| crystal | symmetry | method | ΔEf [eV/atom] |
|---|---|---|---|
| Ir₂HfB₂C | I4/mmm | r²SCAN | -0.4 |